Simulation summary

We ran TASK on r2SCAN geometries on gallium-doped SiGe (F-43m) with a dopant concentration of 3.7×10²⁰ atoms/cm³ (1.56% of the silicon replaced) (ordered-alloy model without spin-orbit coupling, periodic arrangement of neutral dopant atoms, undoped bulk r2SCAN cell dimensions) (remark: not checked against measurements) and found that its shift of the valence band edge on doping (aligned at the host's cores) is 0.075 eV, its spectral weight kept by the valence band edge is 96 %, its share of the valence band edge on Ga is 2.3 %, its shift of the conduction band edge on doping (aligned at the host's cores) is 0.031 eV, its spectral weight kept by the conduction band edge is 99 % and its share of the conduction band edge on Ga is 0.4 %.

When Si₃Ge (P-4m2) doped with carbon to 3.8×10²⁰ cm⁻³ (3.12% of the germanium sites) (ordered-alloy model without spin-orbit coupling, periodic arrangement of neutral dopant atoms, undoped bulk r2SCAN cell dimensions) is calculated with LAK on r2SCAN geometries (remark: not checked against measurements), the shift of the valence band edge on doping (aligned at the host's cores) is -0.005 eV, the spectral weight kept by the valence band edge is 98 %, the share of the valence band edge on C is 0.5 %, the shift of the conduction band edge on doping (aligned at the host's cores) is -0.026 eV, the spectral weight kept by the conduction band edge is 88 % and the share of the conduction band edge on C is 3.9 %.

When Si₃Ge (P-4m2) doped with tin to 2.5×10²⁰ cm⁻³ (2.08% of the germanium sites) (ordered-alloy model without spin-orbit coupling, periodic arrangement of neutral dopant atoms, undoped bulk r2SCAN cell dimensions) is calculated with LAK on r2SCAN geometries (remark: not checked against measurements), the shift of the valence band edge on doping (aligned at the host's cores) is 0.012 eV, the spectral weight kept by the valence band edge is 99 %, the share of the valence band edge on Sn is 1.6 %, the shift of the conduction band edge on doping (aligned at the host's cores) is -0.001 eV, the spectral weight kept by the conduction band edge is 100 % and the share of the conduction band edge on Sn is 1.0 %.

We ran LAK on r2SCAN geometries on Te-substituted InAs (F-43m, As-site dopant fraction 6.25%, dopant concentration 1.1×10²¹ cm⁻³) (neutral dopants in a periodic supercell, lattice constants fixed at the undoped r2SCAN+rVV10 values, without SOC) (remark: not checked against measurements) and found that its shift of the valence band edge on doping (aligned at the host's cores) is -0.095 eV, its spectral weight kept by the valence band edge is 99 %, its share of the valence band edge on Te is 4.9 %, its shift of the conduction band edge on doping (aligned at the host's cores) is -0.037 eV, its spectral weight kept by the conduction band edge is 99 % and its share of the conduction band edge on Te is 2.1 %.

When InAs (F-43m) with Cd on 6.25% of the In sites (1.1×10²¹ cm⁻³) (periodic array of neutral dopants, at the undoped r2SCAN+rVV10 lattice, no spin-orbit coupling) is calculated with TASK on r2SCAN geometries (remark: not checked against measurements), the shift of the valence band edge on doping (aligned at the host's cores) is 0.122 eV, the spectral weight kept by the valence band edge is 97 %, the share of the valence band edge on Cd is 3.2 %, the shift of the conduction band edge on doping (aligned at the host's cores) is 0.140 eV, the spectral weight kept by the conduction band edge is 98 % and the share of the conduction band edge on Cd is 2.7 %.

We ran TASK on r2SCAN geometries on heavily tin-doped ZnO (P63mc, 2.78% of the zinc replaced, 1.2×10²¹ dopant atoms/cm³) (periodically doped with neutral impurities, r2SCAN cell parameters from before doping, excluding SOC) (remark: not checked against measurements) and found that its shift of the valence band edge on doping (aligned at the host's cores) is -0.007 eV, its spectral weight kept by the valence band edge is 94 % and its share of the valence band edge on Sn is 0.1 %.

When Ge (Fd-3m) substitutionally doped with 1.4×10²¹ cm⁻³ Ga (3.12 at.%) (periodically doped with neutral impurities, r2SCAN cell parameters from before doping, excluding SOC, CB edge read at the L point) is calculated with TASK on r2SCAN geometries (remark: not checked against measurements), the shift of the valence band edge on doping (aligned at the host's cores) is 0.166 eV, the spectral weight kept by the valence band edge is 97 %, the share of the valence band edge on Ga is 4.1 %, the shift of the conduction band edge on doping (aligned at the host's cores) is 0.132 eV, the spectral weight kept by the conduction band edge is 97 % and the share of the conduction band edge on Ga is 2.2 %.

When InAs (F-43m) with Bi on 3.12% of the As sites (5.6×10²⁰ cm⁻³) (periodic array of neutral dopants, at the undoped r2SCAN+rVV10 lattice, no spin-orbit coupling) is calculated with HSE06 on r2SCAN geometries (remark: not checked against measurements), the shift of the valence band edge on doping (aligned at the host's cores) is 0.067 eV, the spectral weight kept by the valence band edge is 95 %, the share of the valence band edge on Bi is 6.7 %, the shift of the conduction band edge on doping (aligned at the host's cores) is 0.022 eV, the spectral weight kept by the conduction band edge is 99 % and the share of the conduction band edge on Bi is 1.2 %.

We ran HSE06 on r2SCAN geometries on β-Ga2O3 (C2/m) with B on 8.33% of the Ga sites (3.2×10²¹ cm⁻³) (periodic array of neutral dopants, site beside 4 O, at the undoped r2SCAN lattice, no spin-orbit coupling) (remark: not checked against measurements) and found that its shift of the valence band edge on doping (aligned at the host's cores) is -0.024 eV, its spectral weight kept by the valence band edge is 77 %, its share of the valence band edge on B is 0.0 %, its shift of the conduction band edge on doping (aligned at the host's cores) is 0.134 eV, its spectral weight kept by the conduction band edge is 94 % and its share of the conduction band edge on B is 1.0 %.

We ran HSE06 on r2SCAN geometries on β-Ga₂O₃ (C2/m) with 8.33% Sc occupancy of the Ga sublattice (N_Sc = 3.2×10²¹ cm⁻³) (charge-neutral periodic doping, site bonded to 6 oxygen atoms, cell fixed to the undoped r2SCAN lattice, no spin-orbit interaction) (remark: not checked against measurements) and found that its shift of the valence band edge on doping (aligned at the host's cores) is -0.037 eV, its spectral weight kept by the valence band edge is 98 %, its share of the valence band edge on Sc is 0.2 %, its shift of the conduction band edge on doping (aligned at the host's cores) is 0.269 eV, its spectral weight kept by the conduction band edge is 93 % and its share of the conduction band edge on Sc is 1.5 %.

We ran LAK on r2SCAN geometries on the P6₃mc phase of GaN with 1.39% of its nitrogen atoms replaced by tellurium (6.1×10²⁰ cm⁻³) (periodically doped with neutral impurities, r2SCAN cell parameters from before doping, excluding SOC) (remark: not checked against measurements) and found that its shift of the valence band edge on doping (aligned at the host's cores) is 0.035 eV, its spectral weight kept by the valence band edge is 93 %, its share of the valence band edge on Te is 9.3 %, its shift of the conduction band edge on doping (aligned at the host's cores) is -0.024 eV, its spectral weight kept by the conduction band edge is 96 % and its share of the conduction band edge on Te is 0.4 %.

We ran TASK on r2SCAN geometries on InGaZnO₄ (space group R3m) with 6.25% Hf substitution on the Zn sublattice (7.7×10²⁰ cm⁻³) (crystalline, separate Ga and Zn layers, periodic dopants (q = 0), undoped r2SCAN cell, w/o SOC) (remark: not checked against measurements) and found that its shift of the valence band edge on doping (aligned at the host's cores) is -0.082 eV, its spectral weight kept by the valence band edge is 80 %, its share of the valence band edge on Hf is 0.1 %, its shift of the conduction band edge on doping (aligned at the host's cores) is -0.092 eV, its spectral weight kept by the conduction band edge is 99 % and its share of the conduction band edge on Hf is 0.5 %.

We ran DFT (r2SCAN) on heavily zinc-doped GaN (P63mc, 6.25% of the gallium replaced, 2.7×10²¹ dopant atoms/cm³) (periodically doped with neutral impurities, r2SCAN cell parameters from before doping, excluding SOC) (remark: not checked against measurements) and found that its shift of the valence band edge on doping (aligned at the host's cores) is 0.261 eV, its spectral weight kept by the valence band edge is 67 %, its share of the valence band edge on Zn is 9.9 %, its spin splitting of the valence band edge (minority minus majority) is 0.152 eV, its shift of the conduction band edge on doping (aligned at the host's cores) is 0.118 eV and its spectral weight kept by the conduction band edge is 99 %.

We ran HSE06 on r2SCAN geometries on Si-substituted InAs (F-43m, In-site dopant fraction 6.25%, dopant concentration 1.1×10²¹ cm⁻³) (neutral dopants in a periodic supercell, lattice constants fixed at the undoped r2SCAN+rVV10 values, without SOC) (remark: not checked against measurements) and found that its shift of the valence band edge on doping (aligned at the host's cores) is -0.107 eV, its spectral weight kept by the valence band edge is 95 %, its share of the valence band edge on Si is 0.6 %, its shift of the conduction band edge on doping (aligned at the host's cores) is -0.247 eV, its spectral weight kept by the conduction band edge is 95 % and its share of the conduction band edge on Si is 3.6 %.

When As-substituted 4H-SiC (P63mc, dopant concentration 7.6×10²⁰ cm⁻³, 1.56% of C positions) (periodic supercell, dopant charge state q = 0, h site next to 4 Si, undoped r2SCAN cell parameters, site point group 3m, SOC not included) is calculated with HSE06 on r2SCAN geometries (remark: not checked against measurements; another form is close in energy, and other methods may prefer it), the shift of the valence band edge on doping (aligned at the host's cores) is 0.035 eV, the spectral weight kept by the valence band edge is 93 %, the share of the valence band edge on As is 4.7 %, the shift of the conduction band edge on doping (aligned at the host's cores) is -0.094 eV, the spectral weight kept by the conduction band edge is 92 % and the share of the conduction band edge on As is 1.4 %.

When tin-doped SiGe (F-43m) with a dopant concentration of 3.7×10²⁰ atoms/cm³ (1.56% of the germanium replaced) (ordered-alloy model without spin-orbit coupling, periodic arrangement of neutral dopant atoms, undoped bulk r2SCAN cell dimensions) is calculated with HSE06 on r2SCAN geometries (remark: not checked against measurements), the shift of the valence band edge on doping (aligned at the host's cores) is 0.013 eV, the spectral weight kept by the valence band edge is 99 %, the share of the valence band edge on Sn is 1.7 %, the shift of the conduction band edge on doping (aligned at the host's cores) is 0.001 eV, the spectral weight kept by the conduction band edge is 100 % and the share of the conduction band edge on Sn is 0.9 %.